Simulation summary

According to r2SCAN+rVV10, single Mn atom on freestanding 1H-MoSe2 monolayer with an Se divacancy formed by removing the top and bottom Se atoms of one column (at the first-order saddle point of the penetration path) (remark: the top is a crossing of two electronic states) has a distance from the sheet's mid-plane of 0.38 angstrom, a net Bader charge of Mn of 0.41 e, a Hirshfeld moment on Mn of 2.89 Bohr magnetons, a net magnetic moment (spin) of 1 Bohr magnetons, a shortest Mn–Mo interatomic distance of 2.28 angstrom and a shortest Mn–Se interatomic distance of 2.49 angstrom. At the r2SCAN+rVV10 level, Au adatom on freestanding h-BN (monolayer) with a four-atom pore, made by removing one N and its three neighbours, with each of the 6 rim atoms capped by a single H (as adsorbed) (remark: this method missed its lab check) shows a distance from the sheet's mid-plane of 2.23 angstrom. At the r2SCAN+rVV10 level, one In adatom on free-standing 1L 1H-MoS2 with one substitutional Nb (Nb_Mo) (as adsorbed) (remark: this method missed its lab check) shows a distance from the sheet's mid-plane of 3.70 angstrom. According to r2SCAN+rVV10, single Al adatom on a free-standing pristine 1H-MoTe2 monolayer (as adsorbed) (remark: this method missed its lab check) has a distance from the sheet's mid-plane of 3.65 angstrom. According to r2SCAN+rVV10, an isolated Sn atom on unsupported graphene with a tetravacancy centred on one C site, its three neighbours also missing (as adsorbed) (remark: this method missed its lab check) has a distance from the sheet's mid-plane of 1.60 angstrom. According to r2SCAN+rVV10, single Sr atom on freestanding pristine monolayer 1T-TiS2 (at the first-order saddle point of the penetration path) has a distance from the sheet's mid-plane of 0.09 angstrom, a net Bader charge of Sr of 1.43 e, a Hirshfeld moment on Sr of 0.00 Bohr magnetons, a net magnetic moment (spin) of 0 Bohr magnetons, a shortest Sr–S interatomic distance of 2.70 angstrom and a shortest Sr–Ti interatomic distance of 2.72 angstrom. According to r2SCAN+rVV10, single Sc atom on freestanding pristine monolayer 1T-PtSe2 (as adsorbed) (remark: this method missed its lab check) has a distance from the sheet's mid-plane of 1.43 angstrom. According to rev-vdW-DF2, single Re adatom on a free-standing pristine 1H-TaS2 monolayer (at the first-order saddle point of the penetration path) has a distance from the sheet's mid-plane of 0.26 angstrom, a net Bader charge of Re of 0.35 e, a Hirshfeld moment on Re of 0.00 Bohr magnetons, a net magnetic moment (spin) of 0 Bohr magnetons, a shortest Re–S interatomic distance of 2.31 angstrom and a shortest Re–Ta interatomic distance of 2.47 angstrom.